Simulation summary

Crystal & Space group & System & Functional & Remark & Result \\
\hline
AgCu$_{8}$ & I4/mmm, tetragonal & +0.8% (001) biaxial strain & HSEsol & doubtful: the k-mesh, or the interpolation on it, may be too coarse & density of states within about 0.2 eV of the Fermi energy 0.226 states/eV per atom \\
HfSe & P6$_{3}$/mmc, hexagonal & - & optB88-vdW & - & volume per atom 19.4 Å^3/atom \\
spinel cadmium indate & Fd$\bar{3}$m, cubic & - & PBEsol & - & lowest q = 0 optical phonon frequency ν$_{opt}$ (minus sign if imaginary) 82.33 cm-1 \\
RhPt & I4$_{1}$/amd, tetragonal & - & r2SCAN+D3(BJ) & - & density of states within about 0.2 eV of the Fermi energy 1.621 states/eV per atom; average v$_{F}$ 3.870 10⁵ m/s \\